{"formula": "surface reaction H2O* + F* ⟶ HF* + OH* on the Ir(100) slab", "xc": "RPBE//rev-vdW-DF2", "remark": "a lower minimum lies just before the saddle; the top lies below the separated reactants or products", "E_act vs. separately adsorbed reactants [eV]": -0.05}
{"formula": "polar orthorhombic (Pca21) ZrO2 with La on 12.5% of the cation sites and W on 6.25% of the cation sites", "case": "fully relaxed Zr26La4W2O64 supercell, one special quasi-random structure", "xc": "r2SCAN+rVV10", "remark": "not checked against measurements", "lattice parameter a [Å]": 5.349, "cell length b [Å]": 5.141, "lattice parameter c [Å]": 5.156}
{"formula": "cubic CdTe", "case": "complex formed by interstitial H and a Te vacancy, charge state +1", "xc": "r2SCAN", "q_Bader(Te) averaged over 4 atoms 5.1 Å from the defect center [e]": -0.58}
{"formula": "single H trapped at an O vacancy in amorphous In–Ta–O with an In:Ta cation ratio of 5:1", "case": "avg. over sites", "xc": "HSE06", "remark": "a learned potential made the glass; not checked against measurements; leaves out levels buried in the valence band, so may be too shallow", "position of the filled Kohn-Sham defect state relative to the CBM, q = -1 [eV]": -1.21}
{"formula": "amorphous ternary oxide containing indium and zinc in a mole ratio of 1 to 5", "case": "O atom (bonded to 2 In and 2 Zn; 3.67 Å from the defect) at an O vacancy (charge 0; the missing O was bonded to 1 In and 3 Zn; nearest metals Zn at 1.7 Å, In at 1.8 Å, Zn at 2.1 Å, Zn at 2.2 Å and Zn at 3.2 Å)", "xc": "r2SCAN", "remark": "not checked against measurements; a learned potential made the glass; includes a lasting rearrangement of the glass; with the core hole its sign may differ", "O 1s XPS binding energy shift (initial-state approximation) referenced to the mean of all O sites in the defect-free film [eV]": -0.14, "defect-induced initial-state shift in the O 1s binding energy of the same atom [eV]": -0.15}
{"formula": "Si-I", "case": "complex formed by substitutional Se and substitutional Pt, total magnetic moment 1 μB for q = +1 and 2 μB for q = 0", "xc": "HSE06", "remark": "the spin is unsure; such barriers missed their lab check, and real ones can be far lower", "Marcus barrier for electron capture in charge state +1 [eV]": 0.18, "Marcus hole-capture barrier, q = 0 [eV]": 0.67}
{"formula": "wurtzite Al0.67Sc0.33N(0001) capacitor with short-circuited Mo(110) electrodes", "case": "8 cation planes thick, ordered alloy with zigzag chains of the rarer cation, bcc Mo strained to fit the film, abrupt single-domain model, with Al in place of all the outermost cations at its top interface", "xc": "r2SCAN+rVV10", "remark": "not checked against measurements", "difference in average electron barrier height of the two interfaces (polarization up minus down) [eV]": -0.07, "net energy change on reversing the polarization from down to up [J/m^2]": 0.10, "bias VTE on the top electrode for degenerate ±P states (linear approximation) [V]": -0.05}
{"formula": "the aqueous cleavage of the Si-Si bond of SiHF-Si on an edge of a ten-atom cage cut from silicon and capped with H, as on a (100) face (a cluster model of silicon) by HF2⁻ with NH4⁺", "case": "3 further explicit waters, etchant at 1 mol/L, its parts already together, associative path", "xc": "LC-ωPBE-D3(BJ)/SMD//B3LYP-D4", "remark": "this method missed its lab check; no saddle was found, so a constrained structure stands in for it", "ΔG‡ of TS2 (Si–Si scission, 25 °C) measured from the separated reactants [kJ/mol]": 79.3}
{"formula": "monolayer NbOCl2 (NbOI2 type)", "case": "+4% uniaxial strain along the halogen-bridged direction with the perpendicular axis clamped, polar-start relaxation", "xc": "HSE06 on r2SCAN+rVV10 geometries", "remark": "not checked against measurements", "calculated energy gap [eV]": 1.69}
{"formula": "aqueous conversion of [Ca(C2H5O7P2)(H2O)6]⁻ (distorted capped trigonal prismatic, singlet, ligand bound by 1 phosphoryl O, protonated at alcohol O and phosphoryl O) to [Ca(C2H5O7P2)(H2O)5]⁻ (pentagonal bipyramidal, singlet, ligand bound by 2 phosphoryl O, protonated at alcohol O and phosphoryl O)", "case": "balanced by liquid water; ligand, in any protonation state: 1-hydroxyethane-1,1-diphosphonate", "xc": "PBE0-D3(BJ)/SMD//B3LYP-D4 with no outer waters", "remark": "not checked against measurements", "standard Gibbs energy difference (products − reactants) at 25 °C [kJ/mol]": -3.7}
{"formula": "bilayer of GaSe-type Ga2SeTe (Se-Ga-Ga-Te from the bottom) on ZrSe2 in AbC BccB stacking", "case": "stacking notation starts at the bottom, capitals mark anions, common in-plane lattice imposed on the layers", "xc": "LDA", "remark": "not checked against measurements; rough, as the gap is nearly or fully closed", "energy relative to AbC AbbA stacking [meV per unit cell]": 33.40, "interlayer distance between facing atomic planes [Å]": 3.062, "electrostatic potential step Δφ across the slab (vacuum above minus below) [mV]": 495.6, "interlayer shear mode of rigid layers [cm-1]": 10.6, "interlayer breathing frequency ωLB in the rigid-layer model [cm-1]": 28.4}
{"formula": "rutile-structured TiO2 with Ti-site co-substitution of 3 V and 1 Li per 16-f.u. supercell", "case": "minimum-energy configuration among those examined, no residual stress, sp. gr. P1, rutile parent-cell axes (a ≤ b)", "xc": "PBEsol", "remark": "the same calculation in PBEsol on the r2SCAN+rVV10 structure missed its lab check", "optical dielectric constant along the a axis": 7.07, "ε∞ along b": 7.08, "electronic (ion-clamped) permittivity along c": 8.17}
{"formula": "rock-salt SrO with 2 Be for Sr in 16 formula units", "case": "one quasi-random cell, stress-free, space group P-1, pseudocubic axes a ≤ b ≤ c", "xc": "PBEsol", "remark": "the same calculation in PBEsol on the r2SCAN+rVV10 structure missed its lab check", "optical dielectric constant along the a axis": 3.70, "ε∞ along b": 3.70, "electronic (ion-clamped) permittivity along c": 3.68}
{"formula": "Ge", "sg": "Fd-3m", "case": "Bi on Ge's site at the Lomer edge dislocation, Burgers vector 1/2⟨110⟩, line along ⟨110⟩, glide plane (001), core structure: 5/7 ring, one defect per 16.1 Å of line", "xc": "HSE06 on r2SCAN geometries", "remark": "the same calculation in r2SCAN missed its lab check in Si; an electronic state is unsure; the crystal between the cell's cores is strongly sheared", "defect–dislocation interaction energy, attraction counted as positive, Fermi energy 0.05 eV above the valence band edge [eV]": 0.70, "defect–dislocation interaction energy, attraction counted as positive, Fermi energy 0.14 eV above the valence band edge [eV]": 0.70}
{"formula": "pristine GaN(10-10)", "case": "ordered monolayer of the phosphonic acid C11H23O3P (R-PO(OH)2 → RPO3H* + H*, R = undec-10-enyl, H* on a surface anion), Γ = 4.06 molecules nm⁻², 2/cell", "xc": "BEEF-vdW on rev-vdW-DF2 geometries", "remark": "this kind of calculation missed its lab check; such changes were mostly too negative; protons moved, so the layer isn't quite the equation's product", "vacuum level shift ΔE_vac on coating, excluding band bending [eV]": 0.92}
{"formula": "H2 adsorbed on the Mo(321) surface precovered with 6.3 × 10^14 I atoms/cm²", "case": "1.11 nm² of surface per periodic cell", "xc": "optB88-vdW//rev-vdW-DF2", "remark": "the same calculation in rev-vdW-DF2 missed its lab check on clean surfaces; an adsorbed state may be short-lived; it may split as it lands; it binds differently on the clean surface", "change in E_ads with respect to the pristine surface (positive = less strongly bound) [eV]": 0.34}
{"formula": "amorphous Ga-Zn oxide (Ga:Zn = 5:1)", "case": "O atom (neighbours Ga at 1.82 Å (which has 4 O), Ga at 1.91 Å (5 O), Ga at 2.01 Å (6 O)), defect-free, quenched sample 7, 1 eV broadening, energy scale calibrated to ZnO's measured peak", "xc": "r2SCAN with a full core hole", "remark": "such values missed their lab check; a learned potential made the glass", "leading-edge position of the O K-edge XAS at σ_abs = 0.25 Mb [eV]": 532.93, "O K-edge XAS intensity-weighted average energy (IWAE, 528–548 eV) [eV]": 539.04, "O K-edge NEXAFS peak position (1st of 2) [eV]": 534.6, "position of the 2nd of 2 oxygen K-edge absorption peaks [eV]": 538.9}
{"formula": "HfSiO4", "sg": "I41/amd, no. 141", "case": "complex formed by Ti at the Hf position and La at the Hf position, charge +1, spin 1, about C1 symmetry, nucleus: O with 1 Si at 1.64 Å and 1 Hf at 2.07 Å, with the most spin", "xc": "HSE06", "¹⁷O A-tensor eigenvalue of smallest magnitude [MHz]": 19.2, "¹⁷O A-tensor eigenvalue of intermediate magnitude [MHz]": 19.8, "¹⁷O A-tensor eigenvalue of largest magnitude [MHz]": -128, "core-polarization contribution to the ¹⁷O isotropic hyperfine coupling constant [MHz]": 41.6}
{"formula": "C", "sg": "Fd-3m", "case": "vanadium (V, which isn't a vacancy) on C's site, charge 0, spin 1/2, about D2d symmetry, nucleus: C with 4 C at 1.54 to 1.56 Å, 2.96 Å from the atom with the most spin, mean of 8 alike", "xc": "PBEsol on HSE06 geometries", "remark": "not a gapped ground state in this method", "¹³C Fermi contact term a [MHz]": 0.63, "axial component b of the carbon-13 hyperfine tensor (A∥ = a + 2b) [MHz]": 0.76, "∫(ρ↑ − ρ↓) dV over the atom's Voronoi cell [electrons]": 0.002}
{"formula": "LaCl3(10-10)", "case": "ligand transfer Cl* + HI → I* + HCl, which hands I to a top La atom (originally bonded to 8 Cl), 1.96 nm² cell", "xc": "r2SCAN+rVV10", "remark": "the saddle covers only part of the step; the saddle may be that of another motion", "difference in zero-point energy between the transition state and the adsorbed state (TS minus adsorbed) [eV]": -0.03, "difference in zero-point vibrational energy between the transition state and the separated reactants [eV]": 0.00}
{"formula": "amorphous In-Ga-Zn oxide (In:Ga:Zn = 1:1:2)", "case": "O atom (bonded to 2 In and 2 Zn; 2.66 Å from the defect) at an O vacancy with one H 2.1 Å away (charge -1; as H on metal; the missing O was bonded to 1 Ga and 3 Zn; the metals nearest to the vacant site are Ga at 1.5 Å, Zn at 1.7 Å, Zn at 1.8 Å, Zn at 2.0 Å and Zn at 3.3 Å)", "xc": "r2SCAN", "remark": "such values missed their lab check; a learned potential made the glass; it may ionize in a larger cell; metals trap two of the electrons, and in HSE06 such forms are almost never as stable as charge +1", "NQCC C_Q for ¹⁷O [MHz]": 1.65, "EFG asymmetry parameter η": 0.45}
{"formula": "rutile SnO2", "sg": "P42/mnm, no. 136", "case": "Mo at the Sn position, total magnetic moment 1 μB for q = +1 and 2 μB for q = 0", "xc": "DD-r2SCAN", "remark": "such values missed their lab check", "structural relaxation energy of the q = +1 state from the atomic positions of the q = 0 state [eV]": 0.91, "Huang–Rhys factor on the q = +1 potential energy surface, starting from the q = 0 structure": 13, "effective vibrational energy ħΩ of the charge +1 state along the +1/0 configuration coordinate [meV]": 65, "structural relaxation energy of the q = 0 state from the atomic positions of the q = +1 state [eV]": 0.88, "Huang–Rhys factor on the q = 0 potential energy surface, starting from the q = +1 structure": 13, "effective vibrational energy ħΩ of the charge 0 state along the +1/0 configuration coordinate [meV]": 63}
{"formula": "hydroxylated α-Al2O3(0001) with 15.3 bridging OH per nm²", "case": "reaction O-H* + Al(acac)3 → O-Al(acac)2* + Hacac (first ligand exchange), calculated in a cell of 1.37 square nanometers", "xc": "RPBE//r2SCAN+rVV10", "remark": "r2SCAN+rVV10 missed its lab check on barriers; a higher saddle may lie on the way; crowded by its periodic images; other bonds change too", "transition-state energy above the adsorbed reactants [eV]": 1.29, "transition state energy ETS referenced to the non-interacting reactants [eV]": 2.87, "ΔE‡_rev (adsorbed products → TS) [eV]": 0.13}
{"formula": "an extra P atom in amorphous Ru80P20", "case": "relaxed from the largest voids, mean over sites", "xc": "r2SCAN", "remark": "not checked against measurements; a learned potential made the glass; some hops don't start from their lowest state; other atoms move most in some hops", "insertion energy at the transition state of the easiest hop, with respect to bulk P [eV]": 0.13}